Simulation summary

Sc2SbS (P-6m2) by DFT-HSE06 → calculated Eg 0.00 eV
AlLa (Pm-3m), same cell size and shape as MgLa by DFT-r2SCAN → mean distance to the closest neighbouring atom 3.444 angstrom, ⟨d⟩ from the Al site to its 8 NNs 3.444 angstrom
titanium aluminide (Pmma) by TPSS → density of states N(E) averaged over approximately EF ± 0.4 eV 0.939 states/eV per atom
GaIn4P2As3 (Imm2), +1% (001) biaxial strain by DFT-r2SCAN → maximum first-shell Ga–neighbour separation r_max 2.502 angstrom, out-of-plane strain normal to (001) -1.047 %
HfTaRh6 (P4/mmm) by DFT-r2SCAN → ρph(300 K) in the ab plane 8.723 uOhm cm, c-axis electron-phonon resistivity at 300 K 9.313 uOhm cm, electron-phonon coupling constant λ 0.264, electron mean free path at 300 K 11.86 nm
ZnSiSb2 (Pna2_1) by HISS → calculated direct gap Eg,dir 1.273 eV
Ti2WGe2Si4 (C222) by PBEsol+DMFT → largest long-lived d-shell local moment in the paramagnetic state 0.052 Bohr magnetons, largest instantaneous d-shell moment m_inst 1.635 Bohr magnetons, mass enhancement m*/m 1.070
SnSi3 (P-6m2) by DFT-PBEsol (remark: without LO-TO splitting) → highest optical phonon frequency at Γ 461 cm-1